[r²SCAN+rVV10 on rescaled r²SCAN geometries] TaN (P-62m), Ar at a vacancy trap on the Ta sublattice, the lowest of the inequivalent Ta sites, Ar next to 3 N and 1 Ta (remark: not checked against measurements; the small cell strains the interstitial, raising its energy; includes the vacancy's move to another kind of site): vacancy trapping energy of interstitial argon neglecting zero-point energy (positive when trapping is favorable) = 7.35 eV, Ar–vacancy binding energy (relative to interstitial Ar, positive for attraction, with r2SCAN ZPE correction) = 7.38 eV
[RPBE on rescaled r²SCAN geometries] CoAl (Pm-3m), Ar at a vacancy trap on the Al sublattice, Ar next to 8 Co and 6 Al (remark: not checked against measurements; run without spin, though r2SCAN would give the crystal moments; the small cell strains the interstitial, raising its energy): vacancy trapping energy of interstitial argon neglecting zero-point energy (positive when trapping is favorable) = 6.42 eV, Ar–vacancy binding energy (relative to interstitial Ar, positive for attraction, with r2SCAN ZPE correction) = 6.45 eV